First-principles data

gaseous SnCl2(NMe2)2 was studied in PBE0-D3(BJ), where its molecular dipole moment equals 2.73 D, its E_HOMO equals -6.69 eV, its calculated HOMO-LUMO separation equals 5.11 eV, its zero-point vibrational energy (ZPVE) equals 436.4 kJ/mol, its S⦵(298 K) equals 498 J/(mol K) and its harmonic wavenumber of the most intense infrared absorption equals 2982 1/cm.

gaseous Ge(GeH3)Cl3 was studied in PBE0-D3(BJ), where its molecular dipole moment equals 3.13 D, its E_HOMO equals -8.60 eV, its calculated HOMO-LUMO separation equals 6.77 eV, its zero-point vibrational energy (ZPVE) equals 73.0 kJ/mol, its S⦵(298 K) equals 399 J/(mol K) and its harmonic wavenumber of the most intense infrared absorption equals 766 1/cm.

an isolated Na⁰–La⁰ atom pair (lowest electronic state found, positive if the La end is positive) was studied in scalar-relativistic r2SCAN, where its dipole moment at R = 1.8 Å equals 0.68 D, its dipole moment at R = 2 Å equals 0.21 D, its dipole moment at R = 2.2 Å equals -0.25 D, its dipole moment at R = 2.4 Å equals -0.67 D, its dipole moment at R = 2.6 Å equals -0.91 D and its dipole moment at R = 2.8 Å equals 0.49 D.

an isolated He⁰–La⁰ atom pair (lowest electronic state found, positive if the La end is positive) was studied in scalar-relativistic r2SCAN, where its dipole moment at R = 0.8 Å equals 0.67 D, its dipole moment at R = 0.9 Å equals 1.35 D, its dipole moment at R = 1 Å equals 1.74 D, its dipole moment at R = 1.1 Å equals 1.86 D, its dipole moment at R = 1.2 Å equals 1.75 D and its dipole moment at R = 1.3 Å equals 1.52 D.

gaseous FeOCl2 (name: dichlorooxoiron) was studied in ωB97M-V without VV10//ωB97X-D3(BJ), where its electric dipole moment equals 0.78 D.

Within ωB97M-V without VV10//ωB97X-D3(BJ), gaseous V(OH) (name: hydroxovanadium) is found to have an electric dipole moment of 1.97 D.

Within scalar-relativistic r2SCAN, an isolated Ca⁰–Lu⁰ atom pair (lowest electronic state found, positive if the Lu end is positive) is found to have a dipole moment at R = 0.7 Å of -0.57 D, a dipole moment at R = 0.8 Å of -0.26 D, a dipole moment at R = 0.9 Å of -1.15 D, a dipole moment at R = 1 Å of -0.51 D, a dipole moment at R = 1.1 Å of 0.04 D and a dipole moment at R = 1.2 Å of -0.26 D.

gaseous ZrCl3Br was studied in PBE0-D3(BJ), where its molecular dipole moment equals 0.15 D, its E_HOMO equals -9.21 eV, its calculated HOMO-LUMO separation equals 6.48 eV, its zero-point vibrational energy (ZPVE) equals 12.0 kJ/mol, its S⦵(298 K) equals 384 J/(mol K) and its harmonic wavenumber of the most intense infrared absorption equals 426 1/cm.

gaseous Hf(CH3O)(MeCp)2(CH3) was studied in ωB97X-D3(BJ), where its electric dipole moment equals 1.67 D.

Within rev-vdW-DF2, gaseous Y(C5H5)3 (from the crystal with space group P21/c, 8 formula units per primitive cell, hypothetical packing copied from the Ho analogue) is found to have an electric dipole moment of 0.03 D and a mean r(Y–C) of 2.683 angstrom.

gaseous CrO2Cl(NH2) (name: amidochlorodioxochromium) was studied in ωB97M-V without VV10//ωB97X-D3(BJ), where its electric dipole moment equals 3.80 D.

Within PBE0-D3(BJ), gaseous AlMe2I is found to have a molecular dipole moment of 2.17 D, an E_HOMO of -7.33 eV, a calculated HOMO-LUMO separation of 6.35 eV, a zero-point vibrational energy (ZPVE) of 188.4 kJ/mol, a S⦵(298 K) of 371 J/(mol K) and a harmonic wavenumber of the most intense infrared absorption of 744 1/cm.

an isolated H⁰–In⁰ atom pair (lowest electronic state found, positive if the In end is positive) was studied in scalar-relativistic r2SCAN, where its dipole moment at R = 1.2 Å equals -1.85 D, its dipole moment at R = 1.3 Å equals -1.54 D and its dipole moment at R = 1.4 Å equals -1.17 D.

gaseous ClF3 was studied in PBE0-D3(BJ), where its molecular dipole moment equals 0.56 D, its E_HOMO equals -9.82 eV, its calculated HOMO-LUMO separation equals 6.10 eV, its zero-point vibrational energy (ZPVE) equals 19.0 kJ/mol, its S⦵(298 K) equals 281 J/(mol K) and its harmonic wavenumber of the most intense infrared absorption equals 719 1/cm.

Within ωB97X-D3(BJ), gaseous Mo(OH)Cl5 is found to have an electric dipole moment of 1.79 D.

gaseous Sb(SiMe3)2 (name: bis(trimethylsilyl)antimony) was studied in ωB97M-V without VV10//ωB97X-D3(BJ), where its electric dipole moment equals 1.47 D.

gaseous WOF4(CO) was studied in PBE0-D3(BJ), where its molecular dipole moment equals 2.17 D, its E_HOMO equals -11.29 eV, its calculated HOMO-LUMO separation equals 7.67 eV, its zero-point vibrational energy (ZPVE) equals 52.2 kJ/mol, its S⦵(298 K) equals 403 J/(mol K) and its harmonic wavenumber of the most intense infrared absorption equals 687 1/cm.

Within ωB97M-V without VV10//ωB97X-D3(BJ), gaseous BF3(NCMe) (name: (acetonitrile)trifluoroboron) is found to have an electric dipole moment of 8.33 D.

gaseous CH3CH(CH3)CH2CH(CH3)CH3 was studied in PBE0-D3(BJ), where its μ equals 0.12 D, its E_HOMO equals -8.55 eV, its calculated HOMO/LUMO gap, ΔE(H-L) equals 8.39 eV, its zero-point vibrational energy (ZPVE) equals 569.2 kJ/mol and its standard absolute entropy, 298 K equals 384 J/(mol K).

gaseous Si(CH3)3(OCH(CH2N(CH3)2)(CH3)) was studied in PBE0-D3(BJ), where its μ equals 1.58 D, its E_HOMO equals -6.34 eV, its calculated HOMO/LUMO gap, ΔE(H-L) equals 6.09 eV, its zero-point vibrational energy (ZPVE) equals 744.0 kJ/mol and its standard absolute entropy, 298 K equals 523 J/(mol K).

Within ωB97M-V without VV10//ωB97X-D3(BJ), gaseous AsH2 (name: arsenic dihydride) is found to have an electric dipole moment of 0.13 D.

gaseous NiH(OH)Cl2 was studied in ωB97X-D3(BJ) (remark: spin-contaminated; a species has a lower, rearranged form), where its electric dipole moment equals 2.04 D.

Within scalar-relativistic r2SCAN, an isolated Mo⁰–Te⁰ atom pair (lowest electronic state found, positive if the Te end is positive) is found to have a dipole moment at R = 2.4 Å of -3.70 D.

Within ωB97M-V without VV10//ωB97X-D3(BJ), gaseous Al(C5Me5) (name: (pentamethylcyclopentadienyl)aluminium) is found to have an electric dipole moment of 1.80 D.

gaseous CuCp(C2Me2) (name: (2-butyne)(cyclopentadienyl)copper) was studied in ωB97M-V without VV10//ωB97X-D3(BJ), where its electric dipole moment equals 3.84 D.

Within PBE0-D3(BJ), gaseous SnBr3 is found to have a molecular dipole moment of 1.57 D, an E_HOMO of -7.34 eV, a calculated HOMO-LUMO separation of 2.39 eV, a zero-point vibrational energy (ZPVE) of 5.6 kJ/mol, a S⦵(298 K) of 377 J/(mol K) and a harmonic wavenumber of the most intense infrared absorption of 257 1/cm.

Within scalar-relativistic r2SCAN, an isolated Ar⁰–Rb⁰ atom pair (lowest electronic state found, positive if the Rb end is positive) is found to have a dipole moment at R = 1.8 Å of 0.03 D, a dipole moment at R = 2 Å of -0.41 D, a dipole moment at R = 2.2 Å of -0.99 D, a dipole moment at R = 2.4 Å of -1.46 D, a dipole moment at R = 2.6 Å of -1.75 D and a dipole moment at R = 2.8 Å of -1.87 D.

an isolated Ga⁰–Re⁰ atom pair (lowest electronic state found, positive if the Re end is positive) was studied in scalar-relativistic r2SCAN, where its dipole moment at R = 0.35 Å equals -1.43 D, its dipole moment at R = 0.4 Å equals -0.14 D, its dipole moment at R = 0.45 Å equals 1.04 D, its dipole moment at R = 0.5 Å equals 2.78 D, its dipole moment at R = 0.6 Å equals 5.40 D and its dipole moment at R = 0.7 Å equals 4.73 D.

gaseous GaFI2 (name: fluorodiiodogallium) was studied in ωB97M-V without VV10//ωB97X-D3(BJ), where its electric dipole moment equals 1.66 D.

gaseous HfCl4 was studied in PBE0-D3(BJ), where its molecular dipole moment equals 0.00 D, its E_HOMO equals -9.70 eV, its calculated HOMO-LUMO separation equals 7.60 eV, its zero-point vibrational energy (ZPVE) equals 12.5 kJ/mol, its S⦵(298 K) equals 368 J/(mol K) and its harmonic wavenumber of the most intense infrared absorption equals 397 1/cm.

an isolated pair of neutral K and Cd atoms (lowest electronic state found, positive if the Cd end is positive) was studied in scalar-relativistic r2SCAN, where its dipole moment at R = 3.25 Å equals -1.23 D and its dipole moment at R = 3.5 Å equals -1.55 D.

gaseous YC15H21O, the monomer of Y2(C5H4Me)4(OiPr)2 (from the crystal with space group P21/c, 2 formula units per primitive cell) was studied in rev-vdW-DF2, where its electric dipole moment equals 0.49 D.